Simulation summary

According to DFT (r2SCAN), orthorhombic TaFe2Ca2N5 [Pbam, orthorhombic] has a magnetic moment of 0.0 μB per atom. According to DFT (r2SCAN), trigonal ZrSi2O6 [P-31m, trigonal] has a magnetic moment of 0.0 μB per atom. According to r2SCAN+rVV10, monoclinic BiSbF [P21/c, monoclinic] has a magnetic moment of 0.0 μB per atom. At the r2SCAN+U level, orthorhombic MoTi2CuO6 [Pmma, orthorhombic] (remark: the magnetic order is undecided) shows a magnetic moment of 0.0 μB per atom. At the DFT (r2SCAN) level, cubic AlMn6NbC2 [Fm-3m, cubic] shows a magnetic moment of 1.5 μB per atom. According to DFT (r2SCAN), LaCu3O6 [P4/mmm] has a magnetic moment of 0.0 μB per atom. According to r2SCAN+rVV10, tetragonal Ga4BaC5 [P-42m, tetragonal] has a magnetic moment of 0.0 μB per atom. At the DFT (r2SCAN) level, Zr2Mn3Au [P63/mmc] shows a magnetic moment of 1.3 μB per atom. According to r2SCAN+U, tetragonal MnBaO2 [I-42d, tetragonal] has a magnetic moment of 0.0 μB per atom. According to DFT (r2SCAN), rocksalt-derived NbMg2N3 [C2/m, monoclinic] has a magnetic moment of 0.0 μB per atom. At the r2SCAN+rVV10 level, monoclinic C5H4 [Pm, monoclinic] shows a magnetic moment of 0.0 μB per atom. According to DFT (r2SCAN), tetragonal HfBa3O5 [P4/nmm, tetragonal] has a magnetic moment of 0.0 μB per atom. At the r2SCAN+rVV10 level, monoclinic VOSe [C2/m, monoclinic] (remark: the magnetic order is undecided) shows a magnetic moment of 0.3 μB per atom. At the optB86b-vdW level, Ti8Cu3Te [C2/m] shows a magnetic moment of 0.0 μB per atom. At the DFT (r2SCAN) level, rhombohedral SnPdF6 [R-3, rhombohedral] (remark: the magnetic order is undecided) shows a magnetic moment of 0.2 μB per atom. According to r2SCAN+rVV10, monoclinic NiTeSe5 [P21, monoclinic] has a magnetic moment of 0.0 μB per atom.